Formula & Space group & Case & Functional & Remark & Static dielectric constant κ \\
\hline
AlInN2 & P3m1 & - & PBE & doubtful & 11.4 \\
rhombohedral AlInSc$_2$N$_4$ & R$\bar{3}$m, rhombohedral & uniaxially strained by +2% along [0001], zero transverse strain & PBEsol & - & 40.4 \\